Computed values

* K2Cu2(SO4)3 in No. 19: r2SCAN shifted to the HSE06 gap na(589 nm) 1.63, refractive index for 589 nm light polarised parallel to the b-axis 1.65, RI at 589 nm (along c) 1.59
* francium indium phosphide (Fr3InP2) in No. 72: r2SCAN+rVV10 average net Bader charge per Fr atom 0.69 e, average net Bader charge per In atom 0.76 e, average net Bader charge per P atom -1.41 e
* strontium vanadium fluoride (SrVF5) in No. 15: r2SCAN+U CBM effective mass 43.00 m_0
* VSbSe3 in No. 62: HSE calculated minimum direct band gap 0.79 eV, calculated energy gap including spin-orbit interaction 0.77 eV
* intermetallic SrAgBi2 in No. 129: r2SCAN+rVV10 density ρ 8.77 g/cm³
* KAuThSe3 in Cmcm: r2SCAN+rVV10 effective mass of electrons along the crystallographic a axis 0.32 m_0, effective mass of electrons along the crystallographic b axis 0.36 m_0, electron effective mass along c 0.42 m_0
* intermetallic LaMg5Rh6 in No. 65: r²SCAN ⟨V_Bader⟩(La) 18.0 Å3, ⟨V_Bader⟩(Mg) 5.4 Å3, ⟨V_Bader⟩(Rh) 24.4 Å3
* LaO(NO3) in No. 59: r²SCAN mh* along b 0.87 m_0, hole mass parallel to the c-axis 9.8 m_0, hole eff. mass (a direction) 11 m_0
* gadolinium dysprosium copper oxide (GdDyCu2O4) in No. 164: r²SCAN in-plane (ab) electron effective mass 0.86 m_0, electron effective mass along c 1.1 m_0
* Y2Co4Ge3P in No. 99: r²SCAN 4d-projected electron count per Y site in the occupied bands 2.2, centroid of the occupied Y 4d PDOS (EF = 0) -3.03 eV, 3d-projected electron count per Co site in the occupied bands 8.0, centroid of the occupied Co 3d PDOS (EF = 0) -1.96 eV, 4s-projected electron count per Ge site in the occupied bands 1.4, centroid of the occupied Ge 4s PDOS (EF = 0) -9.53 eV
* strontium copper germanide (Sr2CuGe3) in No. 69: r²SCAN average interband dielectric loss factor ε″ over the 800–2500 nm band 14
* Li2TeCl6 in No. 162: r2SCAN+rVV10 CBM effective mass 1.60 m_0